Calculated properties

Calculations on the cesium vanadium bromide CsVBr3 (P63/mmc) with DFT (PBE) yield a net magnetic moment of 0.00 μB per atom.
With r²SCAN+rVV10, we obtain for sodium hexachloroniobate (R3) a net magnetic moment of 0.00 μB per atom.
With r2SCAN meta-GGA, we obtain for the Li-Pd-Ag-Al compound Li3Pd2Ag4Al3 (I4/mmm) a formation energy of -0.41 eV per atom.
Calculations on TaI4Br (Pmmn) with r²SCAN+rVV10 yield a lattice energy of 84.5 kJ/mol.
With DFT (PBE), we obtain for the sodium manganese titanium iodide NaMnTiI7 (P63mc) a formation energy of -0.69 eV per atom.
Calculations on the Sc-Co-Sn compound Sc2CoSn6 (Cmmm) with r2SCAN meta-GGA yield a volume of 22.3 Å³ per atom.
With r2SCAN meta-GGA, we obtain for the magnesium indium gallium oxide Mg2InGaO5 (P63mc) a volume of 11.7 Å³ per atom.
With DFT (PBE), we obtain for ZrFe2Ir5 (I4/mmm) a volume of 14.5 Å³ per atom.